{"compound": "Fe1 Li1 Nb1 O4", "space_group": "Imma", "system": "spins ferromagnetic", "method": "r²SCAN", "remark": "doubtful: it includes the strain energy of another functional's geometry", "ΔH_f [eV/atom]": -2.24}
{"compound": "LaAlTa2O8", "space_group": "C2", "method": "revPBE", "remark": "doubtful: it includes the strain energy of another functional's geometry", "ΔH_f [eV/atom]": -2.80}
{"compound": "Ge1 Ni1 Pt1 Si1", "space_group": "Pm", "method": "PET-OMat-S (machine-learned potential)", "ΔH_f [eV/atom]": -0.44}
{"compound": "Co1 Ni2 Si6", "space_group": "P-3m1", "method": "PBE", "ΔH_f [eV/atom]": -0.36}